Simulation summary

We ran DFT-PBEsol on vacancy-assisted diffusion of substitutional Ti on Ga sites in monoclinic gallium oxide (path: the lowest for long-range travel along one line, charge -2) (remark: not checked against measurements) and found that its migration barrier is 2.50 eV, its migration volume (positive if pressure raises the barrier) is 3.7 Å³, its slope of the migration barrier with tensile biaxial strain in the (001) plane is 18 meV/% and its slope of the migration barrier with tensile strain under uniaxial stress along [100] is 75 meV/%.

We ran DFT (r2SCAN) on interstitial Ni diffusion in cubic diamond (carbon) (path: the lowest for long-range travel, charge 0) and found that its migration barrier is 0.42 eV.

When an adatom of titanium on the FeB-type TiSi(110) surface terminated by both Si and Ti atoms (surface reconstruction not considered) is calculated with DFT-PBEsol (remark: the same calculation in r2SCAN missed its lab check on pure metals' adatoms; uses lower magnetic states in which it wasn't relaxed; another, rearranged cut of this plane is lower; this ideal face wouldn't be stable in equilibrium), the migration barrier (along [001]) is 1.52 eV and the activation energy of diffusion, formation plus migration (along [001], stoichiometric crystal at 300 °C) is 2.42 eV.

We ran DFT-PBEsol on diffusion of the Al self-interstitial in bulk CoAl (remark: the same calculation in r2SCAN missed its lab check; the defect's lowest form includes an antisite, and might come apart; a path might leave an antisite behind; not relaxed in its magnetic state) and found that its migration barrier is 0.70 eV.

We ran RPBE on the Y vacancy on Y-terminated CrB-type YSi(010) (ideal cut, lowest-energy termination) (remark: the same calculation in r2SCAN missed its lab check on pure metals' adatoms; uses lower magnetic states in which it wasn't relaxed; this ideal face wouldn't be stable in equilibrium) and found that its migration barrier (along [001]) is 2.53 eV, its activation energy of diffusion, formation plus migration (along [001], stoichiometric crystal at 300 °C) is 3.07 eV, its migration barrier (across [001]) is 2.62 eV and its activation energy of diffusion, formation plus migration (across [001], stoichiometric crystal at 300 °C) is 3.15 eV.

When vacancy-mediated Mn diffusion in scandium trialuminide (Al3Sc) (space group #221) (replacing aluminum, with an aluminum-site vacancy as its partner) is calculated with DFT (r2SCAN) (remark: not checked against measurements; activation energies built on it missed their lab check), the migration barrier (in all three dimensions) is 1.15 eV and the top of the highest hop in which the guest moves (above the lowest guest-vacancy pair) is 1.07 eV.

When diffusion of the Ni vacancy along the coincidence interface of NiAl(110) with Ru(0001) (near-coincidence match 8:15, rotated through 30°, Ru layer strained in plane by -0.2% and -2.2%) is calculated with RPBE (remark: the same calculation in r2SCAN missed its lab check; an idealized interface), the migration barrier (along [001]) is 1.72 eV.

When vacancy-mediated Cu diffusion in tungsten carbide (WC) (space group #187) (replacing carbon, with a carbon-site vacancy as its partner) is calculated with DFT (r2SCAN) (remark: not checked against measurements; activation energies built on it missed their lab check), the migration barrier (within the (001) plane) is 2.83 eV, the upper bound on the migration barrier (in all three dimensions) is 5.18 eV and the top of the highest hop in which the guest moves (above the lowest guest-vacancy pair) is 0.56 eV.

When interstitial He diffusion in m-zirconia (path: the lowest for long-range travel within one plane, charge 0) is calculated with hybrid DFT (HSE06) (remark: not checked against measurements), the migration barrier is 1.59 eV, the migration volume (positive if pressure raises the barrier) is 4.9 Å³, the slope of the migration barrier with tensile biaxial strain in the (001) plane is -83 meV/% and the slope of the migration barrier with tensile strain under uniaxial stress along [100] is -52 meV/%.

When interstitial Hf diffusion in zinc-blende SiGe (space group #216) (an ordered alloy, path: the lowest for long-range travel, charge 0) is calculated with DFT (r2SCAN) (remark: a change of spin could lower the barrier; not checked against measurements), the migration barrier is 1.88 eV, the migration volume (positive if pressure raises the barrier) is 12.9 Å³, the slope of the migration barrier with tensile biaxial strain in the (001) plane (minimum over orientations) is -103 meV/%, the slope of the migration barrier with tensile biaxial strain in the (001) plane (maximum over orientations) is -61 meV/%, the slope of the migration barrier with tensile strain under uniaxial stress along [110] (minimum over orientations) is -110 meV/% and the slope of the migration barrier with tensile strain under uniaxial stress along [110] (maximum over orientations) is 11 meV/%.

When diffusion of the O vacancy along the (101) twin boundary in monoclinic HfO2 (charge +2) is calculated with DFT-PBEsol (remark: not checked against measurements; no finite-size charge correction), the migration barrier (along [010]) is 1.21 eV, the migration barrier (along [-101]) is 0.77 eV and the migration barrier in the easiest direction minus the bulk's is -0.01 eV.

We ran PBEsol on r2SCAN geometries on interstitial Co diffusion in TiAlN2 (space group #141) (ordered alloy) (remark: not checked against measurements) and found that its migration barrier (along [100]) is 1.15 eV, its migration barrier (in all three dimensions) is 1.31 eV and its solution energy at the highest saddle (against bulk Co) is 7.11 eV.

When the Zr adatom on Al-terminated D023 Al3Zr(112) (ideal surface with the energetically preferred termination) is calculated with DFT (r2SCAN) (remark: this method missed its lab check on pure metals' adatoms; may include the magnetism of the slab's underside; uses lower magnetic states in which it wasn't relaxed), the migration barrier (along [-110]) is 0.82 eV and the activation energy of diffusion, formation plus migration (along [-110], stoichiometric crystal at 300 °C) is 2.52 eV.

We ran DFT (r2SCAN) on vacancy-assisted diffusion of substitutional Cl on O sites in cubic yttrium oxide (path: the lowest for long-range travel, charge +3) (remark: not checked against measurements) and found that its migration barrier is 1.81 eV.

We ran DFT-PBEsol on Ni migration by the vacancy mechanism in Ag (space group Fm-3m) (path: the lowest for long-range travel, on Ag's site, paired with a vacancy of Ag) and found that its migration barrier is 1.02 eV.

When the Si vacancy on Ca/Si-terminated CrB-type CaSi(001) (ideal cut) is calculated with DFT (r2SCAN) (remark: this method missed its lab check on pure metals' adatoms; may not be converged with the cell's size; uses lower magnetic states in which it wasn't relaxed; this ideal face wouldn't be stable in equilibrium), the migration barrier (along [100]) is 1.68 eV and the migration barrier (across [100]) is 1.68 eV.

When Co migration by the vacancy mechanism in Rh (space group Fm-3m) (on Rh's site, paired with a vacancy of Rh) is calculated with DFT (r2SCAN) (remark: not checked against measurements), the migration barrier (in all three dimensions) is 1.60 eV, the top of the highest hop in which the guest moves (above the lowest guest-vacancy pair) is 1.06 eV and the solute-vacancy binding energy (positive if they attract) is -0.01 eV.

When interstitial Au diffusion in titanium carbide (TiC) (space group #225) is calculated with optB86b-vdW on r2SCAN geometries (remark: not checked against measurements), the migration barrier (in all three dimensions) is 4.24 eV, the solution energy at the highest saddle (against bulk Au) is 11.78 eV, the energy of the true interstitial above the lowest form, where it takes a host atom's site is 3.89 eV and the migration barrier as a true interstitial, never resting on a host atom's site is 0.68 eV.

We ran hybrid DFT (HSE06) on vacancy-assisted diffusion of substitutional Cl on O sites in magnesium oxide (MgO) (space group #225) (path: the lowest for long-range travel, charge +1) (remark: not checked against measurements) and found that its migration barrier is 4.67 eV.

When interstitial Ni diffusion in dimolybdenum carbide (Mo2C) (space group #60) (lattice constants a < c < b) is calculated with RPBE on r2SCAN geometries (remark: not checked against measurements), the migration barrier (within the (010) plane) is 1.49 eV, the migration barrier (in all three dimensions) is 1.53 eV and the solution energy at the highest saddle (against bulk Ni) is 4.66 eV.

When vacancy-mediated Al diffusion in molybdenum disilicide (MoSi2) (space group #139) (replacing silicon, with a silicon-site vacancy as its partner) is calculated with PBEsol on r2SCAN geometries (remark: not checked against measurements; activation energies built on it missed their lab check), the migration barrier (within the (001) plane) is 0.58 eV, the upper bound on the migration barrier (in all three dimensions) is 1.75 eV and the top of the highest hop in which the guest moves (above the lowest guest-vacancy pair) is 0.48 eV.

When Ti migration by the interstitial mechanism in WN (space group Pm-3m) is calculated with RPBE on r2SCAN geometries (remark: not checked against measurements; a lower path may be missing), the migration barrier (in all three dimensions) is 6.05 eV and the solution energy at the highest saddle (against bulk Ti) is 3.83 eV.

We ran DFT-PBEsol on V on Al's site paired with one Al vacancy in Al3V (space group I4/mmm) (D022 structure) (remark: the same calculation in r2SCAN missed its lab check on diffusion in compounds; uses lower magnetic states in which it wasn't relaxed) and found that its migration barrier (in the basal plane) is 1.07 eV, its activation energy of diffusion, formation plus migration (in the basal plane, stoichiometric crystal at 300 °C) is 3.88 eV, its migration barrier counted from the lowest metastable state on its path (in the basal plane) is 0.65 eV, its migration barrier (along c) is 1.28 eV and its activation energy of diffusion, formation plus migration (along c, stoichiometric crystal at 300 °C) is 4.09 eV.

We ran HSE06 on r2SCAN geometries on vacancy-mediated Cu diffusion in molybdenum phosphide (MoP) (space group #187) (replacing molybdenum, with a molybdenum-site vacancy as its partner) (remark: not checked against measurements; a structure wasn't relaxed in its final electronic state; a saddle isn't fully relaxed; a hybrid on so coarse a k-mesh is unreliable in a metal; activation energies built on it missed their lab check) and found that its migration barrier (within the (001) plane) is 3.78 eV.